We ran RPBE//rev-vdW-DF2 on the surface step RhCl(CO)2* + AlI3* → AlClI3* + Rh(CO)2* on the Al/Rh-terminated (110) face of RhAl (remark: close to its periodic image, so may depend on the cell's size; no saddle, as the path falls straight to the products) and found that its energy of the highest point on the proposed path relative to the reactants adsorbed separately is 1.85 eV.
When the reaction ZnCl* + H* → Zn* + HCl* on Ni(111) is calculated with rev-vdW-DF2 (remark: this method missed its lab check; no saddle was found on the path), the energy of the highest point on the proposed path relative to the reactants adsorbed separately is 1.56 eV.